DFT results

NaLa2TaS3O3 in Pc
functional: DFT-LDA
remark: doubtful: it includes the strain energy of another functional's geometry
ΔH_mix relative to NaLa2TaO6 (P21/c) and NaLa2TaS6 (P21/c): 43.98 meV per atom